anion dissociation (SnF₃Br⁻ → SnF₂Br + F⁻, gas phase)
functional: ωB97M-V//ωB97X-D3(BJ)
remark: not checked against measurements
D(0 K): 3.79 eV

fragmentation of gaseous GaF₂I⁺ to GaFI⁺ and a neutral F atom
functional: ωB97M-V//ωB97X-D3(BJ)
remark: not checked against measurements
D(0 K): 2.87 eV